Within r²SCAN-D4/SMD//B3LYP-D4 with no outer waters and a literature proton hydration energy, the acid dissociation equilibrium C2H8O7P2 ⇌ H⁺ + C2H7O7P2⁻ in aqueous solution (ligand, in any protonation state: 1-hydroxyethane-1,1-diphosphonate) (remark: the same calculation in ωB97M-V/SMD missed its lab check; the method's mean absolute error on like measurements is 3.4 log units) is found to have an acidity constant pK_a at 25 °C of -2.6.

Within PBEsol at r²SCAN's lattice, the C_Si-O_C complex in 4H-silicon carbide (4H polytype, charge state 0, point group Cs) is found to have an interatomic distance d_C–C from the defect C, averaged over 3 adjacent C atoms of 1.575 Å and an average O–Si bond length over 3 bonds to the defect O of 1.844 Å.

Within harmonic transition-state theory on optB88-vdW//rev-vdW-DF2, the reaction Cu(acac)2* → Cu(acac)* + acac* on Al-terminated θ-CuAl2(001) precovered with 2.7 C2H5 per nm² (1.83 nm² cell, acac: acetylacetonate) (remark: the same calculation in rev-vdW-DF2 missed its lab check on clean surfaces' barriers; the surface itself rearranges; a bond is so stretched that an adsorbate may be little more than its pieces; it may split as it lands; the saddle has no imaginary mode on a rigid slab; may be too fast, as any rise to the separated fragments isn't counted) is found to have a log10(k_f/s⁻¹) at 200 °C of 9.1, a log10(k_f/s⁻¹) at 300 °C of 9.6 and a log10(k_f/s⁻¹) at 400 °C of 10.0.

An inhibitor layer of imidazole (bound by imidazole → C3H3N2* + ½ H2) on clean Mo(110) (1.54 nm² of surface per supercell) was studied in optB88-vdW//r²SCAN+rVV10 (remark: r2SCAN+rVV10 missed its lab check on layers' densities and losses), where its mean reaction energy of the molecules added between 0 and 0.7 per nm² equals -2.26 eV, its mean reaction energy of the molecules added between 0.7 and 1.3 per nm² equals -2.16 eV, its mean reaction energy of the molecules added between 1.3 and 2 per nm² equals -2.13 eV, its mean reaction energy of the molecules added between 2 and 2.6 per nm² equals -2.04 eV, its mean reaction energy of the molecules added between 2.6 and 3.3 per nm² equals -1.83 eV and its mean reaction energy of the molecules added between 3.3 and 3.9 per nm² equals -1.83 eV.